Within r2SCAN, D03 Mg$_{3}$La is found to have an interband ε2 (0.5 eV) of 2.9, an interband ε2 (0.75 eV) of 15, an interband ε2 (1 eV) of 26, an interband ε2 (1.25 eV) of 24, an interband ε2 (1.5 eV) of 20 and an interband ε2 (2 eV) of 32.

PtAu2Zn8 [C2/m] was studied in r2SCAN, where its interband ε2 (3 eV) equals 12 and its interband ε2 (5 eV) equals 4.6.

Within r2SCAN, Co$_{2}$ScB$_{4}$ [#71] is found to have an interband ε2 (0.5 eV) of 52, an interband ε2 (0.75 eV) of 38, an interband ε2 (1 eV) of 33, an interband ε2 (1.25 eV) of 27, an interband ε2 (1.5 eV) of 22 and an interband ε2 (2 eV) of 20.

CuRhNb$_{2}$ [#123] was studied in r2SCAN, where its interband ε2 (0.5 eV) equals 77, its interband ε2 (0.75 eV) equals 63, its interband ε2 (1 eV) equals 52, its interband ε2 (1.25 eV) equals 40, its interband ε2 (1.5 eV) equals 38 and its interband ε2 (2 eV) equals 22.

Ga$_{3}$Sr$_{2}$Si [#187] was studied in r2SCAN, where its interband ε2 (0.5 eV) equals 23, its interband ε2 (0.75 eV) equals 18, its interband ε2 (1 eV) equals 16, its interband ε2 (1.25 eV) equals 9.7, its interband ε2 (1.5 eV) equals 8.6 and its interband ε2 (2 eV) equals 8.9.

Within r2SCAN, ZnPtBa$_{2}$ [#38] is found to have an interband ε2 (0.5 eV) of 39, an interband ε2 (0.75 eV) of 33, an interband ε2 (1 eV) of 22, an interband ε2 (1.25 eV) of 18, an interband ε2 (1.5 eV) of 16 and an interband ε2 (2 eV) of 11.

Within r2SCAN, Al$_{3}$AuNi$_{2}$ [#123] is found to have an interband ε2 (0.5 eV) of 35, an interband ε2 (0.75 eV) of 9.2, an interband ε2 (1 eV) of 5.1, an interband ε2 (1.25 eV) of 5.3, an interband ε2 (1.5 eV) of 9.0 and an interband ε2 (2 eV) of 19.

hexagonal Mo13 P9 U1 [P-6m2, no. 187] was studied in r2SCAN, where its interband ε2 (0.5 eV) equals 113, its interband ε2 (0.75 eV) equals 66, its interband ε2 (1 eV) equals 54, its interband ε2 (1.25 eV) equals 43, its interband ε2 (1.5 eV) equals 32 and its interband ε2 (2 eV) equals 22.